| Formula | Symmetry | Case | Method | Result |
|---|---|---|---|---|
| tetragonal Pb<sub>2</sub>NbZrO<sub>6</sub> | P4/mmm | under biaxial strain of -1% in the (001) plane | GGA-PBE | density of states within about 0.2 eV of the Fermi level 0.367 states/eV per atom; energy relative to the unstrained cell 2.748 meV/atom; mean in-plane stress, positive in tension -3.403 GPa |
| Sc4HfZrO10 | Amm2 | -1.5% biaxial strain in the (001) plane, other dimensions held | MACE-MPA-0+D3(BJ) (machine-learned potential) | energy relative to the unstrained cell 7.426 meV/atom; mean in-plane stress, positive in tension -5.971 GPa |